First-principles data

rev-vdW-DF2 predicts that the band of the O-H stretch of hydrogen-bonded OH bonded to Si (one mode per cell) at the reacting site before the step O-Ru(EtCp)* + N2H4 → O-Ru(NHNH2)* + EtCpH (earlier: Ru(EtCp)(dmpd) binds at O-H and loses dmpd as Hdmpd; dmpd = 2,4-dimethylpentadienyl) on α-cristobalite SiO2(101) with 4.9 single silanols per nm² (1.6 nm² cell) (remark: such values missed their lab check in r2SCAN+rVV10) has a harmonic frequency ω of 3356 cm⁻¹.

r²SCAN+rVV10 predicts that the band of the rock of CH3 bonded to N (mixed with the umbrella of CH3 bonded to Si; the higher in wavenumber of 2 such; one mode per cell) at the reacting site after the step SiMe3(NMe2) → SiMe3* + NMe2* on uncovered GaAs(110) (1.4 nm² surface cell) (remark: the product may have lower forms) has a harmonic frequency ω of 1265 cm⁻¹.